DFT results

compound  symmetry  method  result  expt.
CuScSe2  P63mc  r²SCAN  volumetric mass density 5.29 g cm⁻³; formation energy ΔE<sub>cp</sub> relative to the most competing phases 14 meV atom⁻¹; cohesion energy 4.52 eV per atom  CuScSe2 (trigonal, P-3): density 5.39 g/cm³ (X-ray)
BaBr<sub>2</sub>·2H<sub>2</sub>O  #107  r²SCAN  volumetric mass density 3.47 g cm⁻³; cohesion energy 3.72 eV per atom  BaBr2(H2O)2 (C2/c): density 3.69 g/cm³ (293 K)
BaNi<sub>2</sub>Si<sub>2</sub>  #139  r2SCAN+rVV10  volumetric mass density 5.39 g cm⁻³; formation energy ΔE<sub>cp</sub> relative to the most competing phases 74 meV atom⁻¹; cohesion energy 4.86 eV per atom; N(E<sub>F</sub>) 0.48 per eV per atom  -
AcRu<sub>2</sub>C<sub>2</sub>  #70  r²SCAN  volumetric mass density 10.23 g cm⁻³; formation energy ΔE<sub>cp</sub> relative to the most competing phases 69 meV atom⁻¹; cohesion energy 6.35 eV per atom; N(E<sub>F</sub>) 0.43 per eV per atom  -
ErPt<sub>2</sub>Si<sub>2</sub>  #139  r²SCAN  volumetric mass density 12.09 g cm⁻³; formation energy ΔE<sub>cp</sub> relative to the most competing phases 68 meV atom⁻¹; N(E<sub>F</sub>) 0.52 per eV per atom  -
ThAuSi  P-6m2  r2SCAN+rVV10  volumetric mass density 11.48 g cm⁻³; cohesion energy 5.87 eV per atom; N(E<sub>F</sub>) 0.77 per eV per atom  -
YbAu<sub>2</sub>  #139  r2SCAN+rVV10  volumetric mass density 15.42 g cm⁻³; formation energy ΔE<sub>cp</sub> relative to the most competing phases -35 meV atom⁻¹; cohesion energy 4.11 eV per atom; N(E<sub>F</sub>) 1.52 per eV per atom  -
La<sub>2</sub>NiAl  #221  r²SCAN  volumetric mass density 6.03 g cm⁻³; formation energy ΔE<sub>cp</sub> relative to the most competing phases 176 meV atom⁻¹; cohesion energy 4.25 eV per atom; N(E<sub>F</sub>) 0.60 per eV per atom  -
CeZr<sub>2</sub>Sb  #63  r2SCAN+rVV10  volumetric mass density 6.92 g cm⁻³; cohesion energy 5.47 eV per atom; N(E<sub>F</sub>) 0.585 per eV per atom  -
ordered CdIn<sub>0.75</sub>Ga<sub>1.25</sub>S<sub>4</sub>  #81  r2SCAN+rVV10  volumetric mass density 4.16 g cm⁻³; formation energy ΔE<sub>cp</sub> relative to the most competing phases 25 meV atom⁻¹; cohesion energy 3.58 eV per atom  -
Nb4CuSiSb2  I4/mcm  r²SCAN  volumetric mass density 8.45 g cm⁻³; formation energy ΔE<sub>cp</sub> relative to the most competing phases 75 meV atom⁻¹; cohesion energy 5.31 eV per atom; N(E<sub>F</sub>) 0.61 per eV per atom  -
rhombohedral CaUO<sub>4</sub>  -  r²SCAN  volumetric mass density 7.44 g cm⁻³; formation energy ΔE<sub>cp</sub> relative to the most competing phases -122 meV atom⁻¹; cohesion energy 6.63 eV per atom  density 7.45 g/cm³
δ-Ni<sub>2</sub>Si  -  r²SCAN  volumetric mass density 7.56 g cm⁻³; formation energy ΔE<sub>cp</sub> relative to the most competing phases -44 meV atom⁻¹; cohesion energy 5.19 eV per atom; N(E<sub>F</sub>) 0.47 per eV per atom  density 7.4 g/cm³ (300 K)
Li2BaO2  C2/c  r²SCAN  volumetric mass density 4.38 g cm⁻³; cohesion energy 4.39 eV per atom  -
WAs2  C2/m  r²SCAN  volumetric mass density 10.86 g cm⁻³; formation energy ΔE<sub>cp</sub> relative to the most competing phases 17 meV atom⁻¹; cohesion energy 4.63 eV per atom; N(E<sub>F</sub>) 0.35 per eV per atom  -
RbNdO2  R-3m  r²SCAN  volumetric mass density 5.75 g cm⁻³; formation energy ΔE<sub>cp</sub> relative to the most competing phases -109 meV atom⁻¹  -